one-shot HSE06 on r²SCAN+rVV10 orbitals and geometries gives an unsupported w-GaN(10-10) film (P6_3mc, 6 cation layers) (after in-plane lattice relaxation, areas referred to the as-cut slab, bare surfaces) (remark: not checked against measurements) a surface energy σ (mean of both faces) of 1.79 J m⁻² and an energy relative to bulk wurtzite (P63mc) of 307.0 meV per cation. rev-vdW-DF2 predicts that TaI4_ad on N-term. ε-TaN(10-11) (remark: this method missed its lab check; some starts fell apart, so it may be short-lived) has a binding energy to the surface (negative if bound) of -5.47 eV and a formation energy referenced to solid Ta and gas-phase HI and H2 of -7.52 eV. transition-state theory with Eckart tunneling on ωB97M-V//ωB97X-D3(BJ) gives the insertion SiH2I2(g) + SiCl2(g) → SiHCl2SiHI2(g) (remark: this method missed its lab check on rates; may be far slower at low pressure) a base-10 logarithm of the high-pressure-limit probability of reaction per collision at 100 °C of -16.1, a base-10 logarithm of the high-pressure-limit probability of reaction per collision at 200 °C of -13.9, a base-10 logarithm of the high-pressure-limit probability of reaction per collision at 300 °C of -12.5 and a base-10 logarithm of the high-pressure-limit probability of reaction per collision at 400 °C of -11.5. r²SCAN+rVV10 predicts that anatase TiO2 with 1 In for Ti and 1 Cl for O in 8 formula units (lowest arrangement found, stress-free, space group P1, the ideal anatase cell's axes a ≤ b) (remark: this method missed its lab check; functionals give different forms of the anatase cell; functionals disagree on how polar it is) has a soft-mode frequency (E ∥ a) of 304 cm-1, a soft-mode frequency along the b axis of 281 cm-1, a soft-mode frequency (E ∥ c) of 406 cm-1, a relative weight of the soft mode in the phonon part of the permittivity (E ∥ a) of 0.12, a soft-mode dielectric strength normalised to the sum over all polar phonons (E ∥ b) of 0.10 and a fractional soft-mode contribution to ε_ion along c of 0.31.